HSE06 run on interstitial oxygen near the interface between amorphous SiO₂ and amorphous InGaZnO₄ in model 2, on the a-SiO₂ side, 1.9 Å from interface 2, bonds: 1 O at charge +1, 1 In and 1 Si at charge -2 (remark: one site in one model; includes a wider rearrangement of the stack; the defect moves or rebonds away from this site; not converged with the cell's size; this method missed its lab check) finished: 0/-2 CTL referenced to the VBM of amorphous InGaZnO₄ = 1.60 eV, energy from the 0/-2 transition level up to the amorphous InGaZnO₄ CBM = 1.03 eV, 0/-2 CTL referenced to the VBM of amorphous SiO₂ = 2.43 eV, energy from the 0/-2 transition level up to the amorphous SiO₂ CBM = 5.04 eV